{"compound": "ordered Ga0.5In0.5Sb", "space_group": "P3m1, No. 156", "system": "+1% (0001) biaxial strain", "method": "PET-OMat-S (machine-learned potential)", "V/N [Å³ per atom]": 33.9}
{"compound": "Ge3Si3P8", "space_group": "C2", "method": "PET-MAD-S 1.6 (machine-learned potential)", "remark": "without LO-TO splitting", "ω_max(Γ) [cm⁻¹]": 487}
{"compound": "lithium vanadium sulfide (LiVS2)", "space_group": "C2/m, No. 12", "method": "HSE", "net magnetic moment μ [μ_B/atom]": 0.00}
{"compound": "tungsten selenide (WSe2)", "system": "two-dimensional structure", "method": "SCAN", "CBM depth below vacuum [eV]": 3.65}
{"compound": "tungsten telluride (WTe2)", "system": "two-dimensional structure, biaxial strain ε∥ = +3%", "method": "GGA-PBEsol", "CBM depth below vacuum [eV]": 3.98}
{"compound": "Bi3SbSe6", "space_group": "R3m", "method": "PBE+D3", "remark": "doubtful: the gap is so narrow that the bands may be crossed or inverted", "calculated direct band gap [eV]": 0.028}
{"compound": "tantalum tungsten carbide (TaWC2)", "space_group": "P4/mmm, No. 123", "method": "GGA-PBE", "C13 [GPa]": 158.7, "C33 [GPa]": 730.1, "C44 [GPa]": 159.5}
{"compound": "HfTi3Si2Ge2", "space_group": "Pm, No. 6", "method": "PW91", "E_f [eV atom⁻¹]": -0.65}
{"compound": "ordered Ba0.5Sr0.5O", "space_group": "P4/mmm, No. 123", "system": "at 3 gigapascals", "method": "GGA-PBEsol", "lowest zone-centre optic mode frequency (negative when imaginary) [cm⁻¹]": -74.65, "average high-frequency dielectric constant": 4.173}
{"compound": "CuAu-ordered Ga0.5Al0.5N", "space_group": "P-4m2, No. 115", "method": "GGA-PBE", "V/N [Å³ per atom]": 11.2}
{"compound": "rocksalt SiC", "space_group": "Fm-3m, No. 225", "method": "GGA-PBEsol", "DOS within ~0.2 eV of EF [states/eV per atom]": 0.141, "energy relative to the P63mc phase [meV per atom]": 657.5}
{"compound": "intermetallic Pt4MgPb", "space_group": "P-6m2, No. 187", "system": "at 10 gigapascals", "method": "EAM (force field)", "V/N [Å³ per atom]": 17.1}
{"compound": "intermetallic PdRuCo8", "space_group": "P2/m, No. 10", "system": "-1% (010) biaxial strain", "method": "GGA-PBEsol", "V/N [Å³ per atom]": 11.1}
{"compound": "ordered Ge0.5Si0.5O2", "space_group": "P312, No. 149", "method": "r²SCAN", "theoretical density [g cm⁻³]": 2.756, "mean distance to the closest neighbouring atom [Å]": 1.640}
{"compound": "MgAlGaO4", "space_group": "Imma", "method": "HSE06@PBE", "calculated band gap [eV]": 5.69}
{"compound": "spinel CuCo2S4", "system": "at 2.5 gigapascals", "method": "CHGNet 0.3.0 (machine-learned potential)", "lowest zone-centre optic mode frequency (negative when imaginary) [cm⁻¹]": 110.4}